First-principles data

Q: What does r²SCAN give for Bi-site Pb in Ni2In2Bi (P3m1) (1 in every 6 substituted)?
A: The DOS within ~0.4 eV of EF is 0.467 states/eV per atom.

Q: What does rev-vdW-DF2 give for TaW5Mo4 (P4/mmm) (remark: doubtful)?
A: The DOS within ~0.2 eV of EF is 0.578 states/eV per atom.

Q: What does PBEsol give for the (001) La2CrO6 surface (C2/c) (12.0-Å-thick slab)?
A: The γ_surf is 0.65 J/m^2.

Task: estimate the r²SCAN+SOC result for Au substituting for V in VCo3 (Pm-3m) (1 in 8).
Answer: ΔE_sub 3.16 eV

Task: estimate the PBEsol result for W-site Cd in inverse trirutile WV2O6 (1 in every 4 substituted).
Answer: a 4.614 Å, length of lattice vector c 8.798 Å, average distance from the dopant site to its 6 nearest neighbors 2.204 Å and ΔV_atom/V_atom 1.521 %

Q: What does LDA give for Ni-site Co in MoNi2Cu (P4/mmm) (1 in every 16 substituted)?
A: The DOS within ~0.4 eV of EF is 0.827 states/eV per atom.

Task: estimate the PBEsol result for Ge3C (R-3m).
Answer: bulk modulus B0 93 GPa

Task: estimate the r²SCAN result for the (110) VCr2Mn surface (F-43m) (10.0-Å-thick slab) (remark: doubtful: the run may have ended in a false, metastable or unconverged electronic or spin state).
Answer: electron work function 4.66 eV

Q: What does r²SCAN+SOC give for the neutral In vacancy (site 2 of 2) in Pt12PdIn3 (P4/mmm) (32-atom supercell, referenced to the pure elements) (remark: doubtful: it includes the strain energy of another functional's geometry)?
A: The ΔEf is 2.67 eV.

Q: What does r²SCAN give for the (110) Nb2WMo surface (F-43m) (9.0-Å-thick slab)?
A: The average nearest-neighbour interatomic distance is 2.697 Å, the slab thickness between the outermost nuclei is 6.916 Å and the separation of the closest pair of atoms is 2.646 Å.

Task: estimate the r²SCAN+rVV10 result for Co-site Ga (site 1 of 3) in Ru2RhCo3Al6 (P1) (1 in every 9 substituted) (remark: doubtful: the cells may be in different spin or electronic states, so their differences needn't come from the stated change).
Answer: DOS within ~0.4 eV of EF 0.267 states/eV per atom

Q: What does r²SCAN+D3(BJ) give for a neutral Pd interstitial in SrPd2SiAs (I4mm) (25-atom supercell, referenced to the pure elements)?
A: The ΔEf is 1.77 eV.

Q: What does r²SCAN give for Sb-site Cd (4-fold site) in LaCu2Sb2 (Cmme) (1 in every 12 substituted)?
A: The DOS within ~0.4 eV of EF is 0.246 states/eV per atom.

Task: estimate the r²SCAN+SOC result for the (10-11) WMoRu6 surface (P-3m1) (8.3-Å-thick slab).
Answer: electron work function 4.77 eV

Q: What does PBEsol give for Zn4In4PO9 (Cm) (close pair) (remark: doubtful)?
A: The E(pair) − E(isolated defects) is -1.028 eV.

Q: What does r²SCAN+rVV10 give for Sc2S3 (Fddd)?
A: The cell volume per atom is 21.0 Å³ per atom.

Q: What does PET-MAD-S 1.6 (machine-learned potential) give for KLiCrO4 (I-4) (remark: doubtful: the cell is unstable against strain in DFT)?
A: The C11 is 48.20 GPa, the C12 is 24.01 GPa, the C13 is 26.32 GPa, the C33 is 35.82 GPa and the C44 is -46.37 GPa.

Task: estimate the HSE06 result for Ir-site Zn (4-fold site) in Mg2Ir5CuB2 (P4/mbm) (1 in every 20 substituted) (remark: doubtful).
Answer: DOS within ~0.4 eV of EF 0.245 states/eV per atom

Q: What does PBEsol give for Ta substituting for W in HfWO5 (Cc) (1 in 4)?
A: The calculated largest energy gap near the Fermi level is 2.384 eV and the calculated E_LUMO − E_HOMO is 0.000 eV.

Task: estimate the BEEF-vdW result for the (110) surface of MgHf3N (Cmcm) (12.5 Å film).
Answer: electron work function 3.48 eV

Task: estimate the HSE06 result for As substituting for Sn in SnGe5 (Cm) (1 in 6) (remark: doubtful: it includes the strain energy of another functional's geometry).
Answer: ΔE_sub 0.64 eV

Task: estimate the r²SCAN result for the (100) TeSe5 surface (C2) (5.3-Å-thick slab).
Answer: calculated minimum direct band gap 1.061 eV

Task: estimate the LDA result for CdGe2O5 (P-1) (remark: doubtful: it includes the strain energy of another functional's geometry).
Answer: E_f -1.78 eV atom⁻¹

Task: estimate the r²SCAN+rVV10 result for Ni-site Fe (site 1 of 5) in TaNi14Ga (P4/mmm) (1 in every 28 substituted).
Answer: DOS within ~0.4 eV of EF 0.865 states/eV per atom, spin polarization near EF -62.41 %, total spin moment ms of the cell 15.25 μB and maximum site-projected spin moment 3.296 μB

Task: estimate the r²SCAN-L result for NbVO4 (Cmcm).
Answer: DOS within ~0.4 eV of EF 0.429 states/eV per atom, spin polarization near EF 99.84 % and maximum site-projected spin moment 1.808 μB

Q: What does r²SCAN+SOC give for the (100) RuSnSe surface (P2_1/c) (11.8-Å-thick slab) (remark: doubtful: it includes the strain energy of another functional's geometry)?
A: The γ_surf is 0.81 J/m^2.

Q: What does r²SCAN give for a neutral Ta vacancy (site 1 of 3) in a sheet of Ta3WSe8 (36-atom cell)?
A: The electron work function is 5.55 eV.

Task: estimate the r²SCAN result for Zn-site Ga in Ba2PtCuZn6 (R-3m) (1 in every 18 substituted).
Answer: ΔE_sub -0.30 eV

Task: estimate the r²SCAN result for the (100) LaAgGa2Al surface (I-4m2) (8.5-Å-thick slab).
Answer: electron work function 3.78 eV

Q: What does PET-OMat-S (machine-learned potential) give for a neutral Ga-on-Sb antisite (site 2 of 3) in Ga7P2As2Sb3 (Cm) (28-atom cell, from the pure elements)?
A: The ΔEf is 0.96 eV.

Q: What does vdW-DF-C09 give for the neutral I vacancy in Mo3S3I (R-3) (28-atom supercell, referenced to the pure elements) (remark: doubtful: it includes the strain energy of another functional's geometry)?
A: The ΔEf is 3.74 eV.

Task: estimate the r²SCAN+SOC result for the (110) Lu3Ru2Ge3 surface (Cmcm) (7.8-Å-thick slab).
Answer: electron work function 3.61 eV